Q: What does r2SCAN give for S substituting for Ti at the coincidence interface of C54 TiSi2(001) with bcc Ta(110) (substituting on the most open Ti site, one solute atom per 1.18 nm², matched at 6:15 surface cells, rotated by 10.7°, Ta strained by 1.6% and 0.2%, with a the shortest axis and c the longest) (remark: not checked against measurements; an idealized interface, with no sites tried inside the Ta)?
A: The segregation energy from a substitutional site in bulk TiSi2 (negative if bound) is -3.26 eV.